Simulation summary

DFT-HSE06 gives the Zr_{Hf}–Nᵢ center in m-hafnium oxide (charge 0, spin 1/2, about C1 symmetry, nucleus: O with 3 Hf at 2.15 to 2.24 Å and 1 Zr at 2.27 Å, 2.76 Å from the atom with the most spin) (remark: this charge is never the stable one) a net p spin on the atom (in its PAW sphere) of 0.023 electrons.